Computed values

r2SCAN+rVV10 run on amorphous In0.47Sn0.31Si0.22Ox (remark: a learned potential made the glass; this method failed its lab check; its conductivities tend to be low) finished: harmonic Allen-Feldman heat conductivity at 300 K = 0.675 W/(m·K), heat diffusivity at 300 K = 0.291 mm²/s
r2SCAN+rVV10 run on amorphous Ta0.52Si0.33Nb0.15Ox (remark: a learned potential made the glass; this method failed its lab check; its conductivities tend to be low) finished: harmonic Allen-Feldman heat conductivity at 300 K = 0.630 W/(m·K), heat diffusivity at 300 K = 0.321 mm²/s
r2SCAN+rVV10 run on amorphous As19Te81 (remark: a learned potential made the glass; this method failed its lab check; its conductivities tend to be low) finished: harmonic Allen-Feldman heat conductivity at 300 K = 0.134 W/(m·K), heat diffusivity at 300 K = 0.116 mm²/s
r2SCAN+rVV10 run on amorphous Zr-Hf-La-O-N (cation ratio Zr:Hf:La = 56:37:7, N/(N+O) = 0.35) (remark: a learned potential made the glass; this method failed its lab check; its conductivities tend to be low) finished: harmonic Allen-Feldman heat conductivity at 300 K = 0.845 W/(m·K), heat diffusivity at 300 K = 0.357 mm²/s
r2SCAN+rVV10 run on amorphous Zn0.74Ga0.26Ox (remark: a learned potential made the glass; this method failed its lab check; its conductivities tend to be low) finished: harmonic Allen-Feldman heat conductivity at 300 K = 0.781 W/(m·K), heat diffusivity at 300 K = 0.291 mm²/s
r2SCAN+rVV10 run on amorphous Si-Y-O-N (cation ratio Si:Y = 69:31, N/(N+O) = 0.5) (remark: a learned potential made the glass; this method failed its lab check; its conductivities tend to be low) finished: harmonic Allen-Feldman heat conductivity at 300 K = 0.854 W/(m·K), heat diffusivity at 300 K = 0.412 mm²/s
r2SCAN+rVV10 run on amorphous In–Ge–Si–Se (12 at.% In, 31 at.% Ge, 13 at.% Si and 44 at.% Se) (remark: a learned potential made the glass; this method failed its lab check; its conductivities tend to be low) finished: harmonic Allen-Feldman heat conductivity at 300 K = 0.206 W/(m·K), heat diffusivity at 300 K = 0.140 mm²/s
r2SCAN+rVV10 run on amorphous Sn–Ge–Te–S (10 at.% Sn, 50 at.% Ge, 23 at.% Te and 17 at.% S) (remark: a learned potential made the glass; this method failed its lab check; its conductivities tend to be low) finished: harmonic Allen-Feldman heat conductivity at 300 K = 0.203 W/(m·K), heat diffusivity at 300 K = 0.138 mm²/s
r2SCAN+rVV10 run on amorphous Ge50Sn12Te38 (remark: a learned potential made the glass; this method failed its lab check; its conductivities tend to be low) finished: harmonic Allen-Feldman heat conductivity at 300 K = 0.183 W/(m·K), heat diffusivity at 300 K = 0.134 mm²/s
r2SCAN+rVV10 run on amorphous silicon-nitrogen (62 at.% Si and 38 at.% N, mass density 2.332 g cm⁻³) (remark: a learned potential made the glass; this method failed its lab check; its conductivities tend to be low) finished: harmonic Allen-Feldman heat conductivity at 300 K = 0.862 W/(m·K), heat diffusivity at 300 K = 0.510 mm²/s
r2SCAN+rVV10 run on amorphous Si84H8N8 at 2.337 g/cm³ (remark: a learned potential made the glass; this method failed its lab check; its conductivities tend to be low) finished: harmonic Allen-Feldman heat conductivity at 300 K = 0.724 W/(m·K), heat diffusivity at 300 K = 0.413 mm²/s
r2SCAN+rVV10 run on amorphous Si-Y-O-N (cation ratio Si:Y = 72:28, N/(N+O) = 0.6) (remark: a learned potential made the glass; this method failed its lab check; its conductivities tend to be low) finished: harmonic Allen-Feldman heat conductivity at 300 K = 0.899 W/(m·K), heat diffusivity at 300 K = 0.441 mm²/s
r2SCAN+rVV10 run on amorphous TaAlOx (Ta:Al = 84:16) (remark: a learned potential made the glass; this method failed its lab check; its conductivities tend to be low) finished: harmonic Allen-Feldman heat conductivity at 300 K = 0.657 W/(m·K), heat diffusivity at 300 K = 0.304 mm²/s
r2SCAN+rVV10 run on amorphous Si–Sb–Te (20 at.% Si, 43 at.% Sb and 37 at.% Te) (remark: a learned potential made the glass; this method failed its lab check; its conductivities tend to be low) finished: harmonic Allen-Feldman heat conductivity at 300 K = 0.131 W/(m·K), heat diffusivity at 300 K = 0.111 mm²/s
r2SCAN+rVV10 run on amorphous Ge–Sb–Te–Se (13 at.% Ge, 25 at.% Sb, 25 at.% Te and 37 at.% Se) (remark: a learned potential made the glass; this method failed its lab check; its conductivities tend to be low) finished: harmonic Allen-Feldman heat conductivity at 300 K = 0.144 W/(m·K), heat diffusivity at 300 K = 0.117 mm²/s
r2SCAN+rVV10 run on amorphous Ta89Sc11 oxide (remark: a learned potential made the glass; this method failed its lab check; its conductivities tend to be low) finished: harmonic Allen-Feldman heat conductivity at 300 K = 0.671 W/(m·K), heat diffusivity at 300 K = 0.302 mm²/s
r2SCAN+rVV10 run on amorphous Ge–As–Se (42 at.% Ge, 24 at.% As and 34 at.% Se) (remark: a learned potential made the glass; this method failed its lab check; its conductivities tend to be low) finished: harmonic Allen-Feldman heat conductivity at 300 K = 0.211 W/(m·K), heat diffusivity at 300 K = 0.138 mm²/s
r2SCAN+rVV10 run on amorphous Hf0.51Al0.26Ti0.23Ox (remark: a learned potential made the glass; this method failed its lab check; its conductivities tend to be low) finished: harmonic Allen-Feldman heat conductivity at 300 K = 0.872 W/(m·K), heat diffusivity at 300 K = 0.346 mm²/s
r2SCAN+rVV10 run on amorphous Si0.75N0.25:H (40 at.% H, mass density 2.065 g cm⁻³) (remark: a learned potential made the glass; this method failed its lab check; its conductivities tend to be low) finished: harmonic Allen-Feldman heat conductivity at 300 K = 0.580 W/(m·K), heat diffusivity at 300 K = 0.318 mm²/s
r2SCAN+rVV10 run on amorphous silicon germanium zirconium oxide (Ge/(Si+Ge+Zr) = 0.3, Zr/(Si+Ge+Zr) = 0.12) (remark: a learned potential made the glass; the cells have voids; this method failed its lab check; its conductivities tend to be low) finished: harmonic Allen-Feldman heat conductivity at 300 K = 0.678 W/(m·K), heat diffusivity at 300 K = 0.383 mm²/s
r2SCAN+rVV10 run on amorphous Al74B26 oxide (remark: a learned potential made the glass; this method failed its lab check; its conductivities tend to be low) finished: harmonic Allen-Feldman heat conductivity at 300 K = 1.24 W/(m·K), heat diffusivity at 300 K = 0.527 mm²/s
r2SCAN+rVV10 run on amorphous As47Ge13Se40 (remark: a learned potential made the glass; this method failed its lab check; its conductivities tend to be low) finished: harmonic Allen-Feldman heat conductivity at 300 K = 0.152 W/(m·K), heat diffusivity at 300 K = 0.110 mm²/s
r2SCAN+rVV10 run on amorphous HfLaOx (Hf:La = 88:12) (remark: a learned potential made the glass; this method failed its lab check; its conductivities tend to be low) finished: harmonic Allen-Feldman heat conductivity at 300 K = 0.816 W/(m·K), heat diffusivity at 300 K = 0.329 mm²/s
r2SCAN+rVV10 run on amorphous Zr0.47Si0.29Y0.24Ox (remark: a learned potential made the glass; this method failed its lab check; its conductivities tend to be low) finished: harmonic Allen-Feldman heat conductivity at 300 K = 0.855 W/(m·K), heat diffusivity at 300 K = 0.375 mm²/s